DFT results

crystal	symmetry	functional	width of the transparency window above the lowest plasmon [eV]	width of the hyperbolic energy window [eV]	CIELAB chroma C*ab	CIE 1976 lightness (L*)	a*	b*
KSr₃F₆	R3̄m	r²SCAN	8.53	1.33	18	46	-16	-7
Lu4SeS4	I4/m	r²SCAN	0.68	0.00	42	39	41	-7
BaAc₂Te₃S₃	Pmmn	r²SCAN+rVV10	0.34	2.21	56	79	-6	56
Li₂Ca₃Hf₈N₁₂	R3̄m	r²SCAN+rVV10	0.82	0.41	39	49	38	6
Ba3Al2Ge2	Immm	r²SCAN	0.00	0.26	5	70	2	-4
CaNi₂As₂	I4/mmm	r²SCAN	0.00	0.00	15	76	-8	13
CsAgCl₃	I4/mmm	r²SCAN+rVV10	0.00	0.00	43	47	12	42
B2 RuGa	Pm-3m	r²SCAN	0.00	0.00	17	63	-3	-16